Computed values

r²SCAN gives Pd9Ag2Au (P4/mmm) a palladium 4d occupation number per atom of 9.3, a palladium 4d band centre (filled states only, Fermi level at zero) of -2.26 eV, a silver 4d occupation number per atom of 9.8, a silver 4d band centre (filled states only, Fermi level at zero) of -4.20 eV, a gold 5d occupation number per atom of 9.7 and a gold 5d band centre (filled states only, Fermi level at zero) of -3.97 eV.

r²SCAN+rVV10 predicts that CsRbAgCl3 (P21/m) has a chlorine 3p occupation number per atom of 5.7 and a mean energy of the filled chlorine 3p states measured from the valence band edge of -1.26 eV.

r²SCAN+rVV10 predicts that C4H12Cl2CuN20 (P4nc) has a copper 3d occupation number per atom of 9.2, a mean energy of the filled copper 3d states measured from the valence band edge of -2.63 eV, a carbon 2p occupation number per atom of 1.7, a mean energy of the filled carbon 2p states measured from the valence band edge of -6.56 eV, a nitrogen 2p occupation number per atom of 3.1 and a mean energy of the filled nitrogen 2p states measured from the valence band edge of -5.21 eV.

r²SCAN gives La2ZrPd9 (P4/mmm) a palladium 4d occupation number per atom of 9.3 and a palladium 4d band centre (filled states only, Fermi level at zero) of -2.99 eV.

r²SCAN predicts that MnCo3Sb12 (R-3) has an antimony 5p occupation number per atom of 3.3 and an antimony 5p band centre (filled states only, Fermi level at zero) of -3.38 eV.

r²SCAN gives Sr3PtGa2 (Pnma) a platinum 5d occupation number per atom of 9.2, a platinum 5d band centre (filled states only, Fermi level at zero) of -3.29 eV, a gallium 4s occupation number per atom of 1.6, a gallium 4s band centre (filled states only, Fermi level at zero) of -5.99 eV, a gallium 4p occupation number per atom of 2.9 and a gallium 4p band centre (filled states only, Fermi level at zero) of -1.52 eV.

r²SCAN gives Mg3Cu8In (R3m) a copper 3d occupation number per atom of 9.8, a copper 3d band centre (filled states only, Fermi level at zero) of -3.12 eV, an indium 5s occupation number per atom of 1.5, an indium 5s band centre (filled states only, Fermi level at zero) of -5.89 eV, an indium 5p occupation number per atom of 3.1 and an indium 5p band centre (filled states only, Fermi level at zero) of -3.41 eV.

r²SCAN gives YTc2 (P63/mmc) an yttrium 4d occupation number per atom of 2.1, an yttrium 4d band centre (filled states only, Fermi level at zero) of -2.05 eV, a technetium 4d occupation number per atom of 6.1 and a technetium 4d band centre (filled states only, Fermi level at zero) of -2.37 eV.

r²SCAN+U predicts that Cs3Hg2NiF9 (P-3m1) has a cesium 5p occupation number per atom of 6.0, a mean energy of the filled cesium 5p states measured from the valence band edge of -5.77 eV, a mercury 5d occupation number per atom of 9.9, a mean energy of the filled mercury 5d states measured from the valence band edge of -4.55 eV, a nickel 3d occupation number per atom of 8.1 and a mean energy of the filled nickel 3d states measured from the valence band edge of -1.99 eV.

r²SCAN+rVV10 gives P2Se7 (P-1) a phosphorus 3p occupation number per atom of 3.0, a selenium 4p occupation number per atom of 4.2 and a mean energy of the filled selenium 4p states measured from the valence band edge of -2.70 eV.

r²SCAN gives TaMnFeCo (F-43m) a tantalum 5d occupation number per atom of 4.1, a tantalum 5d band centre (filled states only, Fermi level at zero) of -2.93 eV, a manganese 3d occupation number per atom of 5.7, a manganese 3d band centre (filled states only, Fermi level at zero) of -2.44 eV, an iron 3d occupation number per atom of 7.0 and an iron 3d band centre (filled states only, Fermi level at zero) of -1.68 eV.

r²SCAN predicts that CaPd4ZnSb2 (R-3m) has a palladium 4d occupation number per atom of 9.5, a palladium 4d band centre (filled states only, Fermi level at zero) of -3.13 eV, a zinc 3d occupation number per atom of 10, a zinc 3d band centre (filled states only, Fermi level at zero) of -7.46 eV, an antimony 5s occupation number per atom of 1.6 and an antimony 5s band centre (filled states only, Fermi level at zero) of -9.99 eV.

r²SCAN+U predicts that MnGaRuO6 (P42nm) has a ruthenium 4d occupation number per atom of 5.5, a ruthenium 4d band centre (filled states only, Fermi level at zero) of -4.45 eV, an oxygen 2p occupation number per atom of 4.9 and an oxygen 2p band centre (filled states only, Fermi level at zero) of -3.61 eV.

r²SCAN predicts that Y2RuSn (P4/mmm) has a tin 5p occupation number per atom of 2.8 and a tin 5p band centre (filled states only, Fermi level at zero) of -2.39 eV.

r²SCAN gives BaPt2ZnAl (I-4m2) an aluminum 3p occupation number per atom of 2.3 and an aluminum 3p band centre (filled states only, Fermi level at zero) of -3.68 eV.

r²SCAN+rVV10 predicts that Bi5Nb3O15 (Pnc2) has a bismuth 6s occupation number per atom of 1.7, a mean energy of the filled bismuth 6s states measured from the valence band edge of -8.30 eV, a bismuth 6p occupation number per atom of 1.3, a mean energy of the filled bismuth 6p states measured from the valence band edge of -3.56 eV, a niobium 4d occupation number per atom of 2.5 and a mean energy of the filled niobium 4d states measured from the valence band edge of -4.40 eV.

r²SCAN gives Zr4ZnSnC2 (P-6m2) a zirconium 4d occupation number per atom of 3.0, a zirconium 4d band centre (filled states only, Fermi level at zero) of -2.37 eV, a zinc 3d occupation number per atom of 9.9, a zinc 3d band centre (filled states only, Fermi level at zero) of -6.70 eV, a tin 5s occupation number per atom of 1.4 and a tin 5s band centre (filled states only, Fermi level at zero) of -7.50 eV.

r²SCAN+rVV10 gives KHgScBr6 (P-31c) a potassium 3p occupation number per atom of 6.0, a mean energy of the filled potassium 3p states measured from the valence band edge of -11.93 eV, a mercury 5d occupation number per atom of 10, a mean energy of the filled mercury 5d states measured from the valence band edge of -5.35 eV, a scandium 3d occupation number per atom of 1.5 and a bromine 4p occupation number per atom of 5.5.

r²SCAN predicts that Ag2CoSn3Se8 (R-3m) has a silver 4d occupation number per atom of 9.8, a silver 4d band centre (filled states only, Fermi level at zero) of -4.01 eV, a cobalt 3d occupation number per atom of 7.7, a cobalt 3d band centre (filled states only, Fermi level at zero) of -1.81 eV, a tin 5s occupation number per atom of 1.3 and a tin 5s band centre (filled states only, Fermi level at zero) of -8.14 eV.

r²SCAN gives Ba10Bi7Sb3O30 (P-1) an antimony 5s occupation number per atom of 0.7, a mean energy of the filled antimony 5s states measured from the valence band edge of -8.37 eV, an antimony 5p occupation number per atom of 1.1, a mean energy of the filled antimony 5p states measured from the valence band edge of -5.05 eV, an oxygen 2p occupation number per atom of 5.2 and a mean energy of the filled oxygen 2p states measured from the valence band edge of -2.77 eV.

r²SCAN gives NbPtCuZn (F-43m) a niobium 4d occupation number per atom of 4.6, a niobium 4d band centre (filled states only, Fermi level at zero) of -2.70 eV, a platinum 5d occupation number per atom of 8.9, a platinum 5d band centre (filled states only, Fermi level at zero) of -4.11 eV, a copper 3d occupation number per atom of 9.7 and a copper 3d band centre (filled states only, Fermi level at zero) of -2.99 eV.

r²SCAN+rVV10 predicts that Tl2TeAt4 (I4/mmm) has a thallium 6s occupation number per atom of 2.0, a mean energy of the filled thallium 6s states measured from the valence band edge of -4.87 eV, a thallium 6p occupation number per atom of 1.0, a tellurium 5s occupation number per atom of 2.0, a mean energy of the filled tellurium 5s states measured from the valence band edge of -10.70 eV and a tellurium 5p occupation number per atom of 3.9.

r²SCAN+rVV10 gives C14H16N2O6Zn (P21/c) a carbon 2p occupation number per atom of 2.7, a mean energy of the filled carbon 2p states measured from the valence band edge of -4.91 eV, an oxygen 2p occupation number per atom of 4.9 and a mean energy of the filled oxygen 2p states measured from the valence band edge of -3.50 eV.

r²SCAN gives Sr2EuTeO6 (P21/c) a europium 5d occupation number per atom of 1.0, a europium 5d band centre (filled states only, Fermi level at zero) of -5.85 eV, a europium 4f occupation number per atom of 6.7, a europium 4f band centre (filled states only, Fermi level at zero) of -0.22 eV, a tellurium 5s occupation number per atom of 0.8 and a tellurium 5s band centre (filled states only, Fermi level at zero) of -12.36 eV.